{"compound": "Au", "system": "neutral C interstitial, cell size N_atoms = 27", "method": "PBE", "displacement d_max of the most displaced host atom [Å]": 0.096}
{"compound": "Y3Ti3Al2C2", "space_group": "P4mm", "system": "neutral Ti interstitial, 30-atom cell", "method": "PBE", "displacement d_max of the most displaced host atom [Å]": 1.091}
{"compound": "Rh", "system": "neutral Rh self-interstitial, cell size N_atoms = 27", "method": "r2SCAN", "displacement d_max of the most displaced host atom [Å]": 0.369}
{"compound": "In3GaP4", "space_group": "P-43m", "system": "neutral O interstitial, 32-atom cell", "method": "r2SCAN", "displacement d_max of the most displaced host atom [Å]": 0.477}
{"compound": "LaSbTe", "space_group": "P4/nmm", "system": "neutral Te interstitial, 24-atom cell", "method": "r2SCAN", "displacement d_max of the most displaced host atom [Å]": 0.674}
{"compound": "Ga2Te5", "space_group": "I4/m", "system": "neutral H interstitial, 28-atom cell", "method": "r2SCAN", "displacement d_max of the most displaced host atom [Å]": 0.347}
{"compound": "monoclinic Sn₃Ge₈C", "space_group": "Pm", "system": "neutral C self-interstitial, cell size N_atoms = 24", "method": "LDA", "displacement d_max of the most displaced host atom [Å]": 1.288}
{"compound": "PtNi2Cu2Al5", "space_group": "P3m1", "system": "neutral Ni interstitial, 30-atom cell", "method": "LDA", "displacement d_max of the most displaced host atom [Å]": 0.560}
{"compound": "beta-TaNO", "space_group": "P21/c", "system": "neutral O interstitial, 24-atom cell", "method": "PBE", "displacement d_max of the most displaced host atom [Å]": 0.203}
{"compound": "cubic diamond (C)", "system": "neutral C self-interstitial, cell size N_atoms = 54", "method": "r2SCAN", "displacement d_max of the most displaced host atom [Å]": 0.629}
{"compound": "3C-SiC", "space_group": "F-43m", "system": "neutral Li interstitial, 32-atom cell", "method": "r2SCAN", "displacement d_max of the most displaced host atom [Å]": 0.081}
{"compound": "La2MnSb4", "space_group": "P-4m2", "system": "neutral La interstitial, 28-atom cell", "method": "r2SCAN", "displacement d_max of the most displaced host atom [Å]": 0.284}
{"compound": "AlB2-type ZrB2", "space_group": "P6/mmm", "system": "neutral N interstitial, 24-atom cell", "method": "r2SCAN", "displacement d_max of the most displaced host atom [Å]": 0.430}
{"compound": "ScF3", "space_group": "Pm-3m", "system": "neutral H interstitial, 32-atom cell", "method": "r2SCAN", "displacement d_max of the most displaced host atom [Å]": 0.008}
{"compound": "Bi2Sb2Se3Te3", "space_group": "Cm", "system": "neutral O interstitial, 30-atom cell", "method": "PBE+D3(BJ)", "displacement d_max of the most displaced host atom [Å]": 0.521}
{"compound": "trigonal TaWSSe₃", "space_group": "P3m1", "system": "neutral O interstitial, cell size N_atoms = 24", "method": "rVV10", "displacement d_max of the most displaced host atom [Å]": 0.503}